Crystal  Symmetry  Method  V/N [Å3/atom]
tetragonal ZnRu2V  No. 123  SCAN  13.1